[MACE-MPA-0 (machine-learned potential)] indium gallium aluminum oxide In₂GaAlO₄ (#187): E_f = -1.9 eV/atom
[LAK] hafnium titanium niobium nitride HfTi₂Nb₂N₅ (#160) (remark: doubtful: it includes the strain energy of another functional's geometry): E_f = -1.5 eV/atom
[PBE] nickel (Ni), ferromagnetic (111) sheets with alternating magnetization (remark: doubtful: the average over energy may be far from the value at the Fermi level itself, and can even change the other way): average DOS within approximately ±0.4 eV of the Fermi level = 2.113 states/eV per atom
[PBEsol] Sc₂Al₃B₃N₈ (#6), 2 GPa: mean atomic volume = 9 Å^3/atom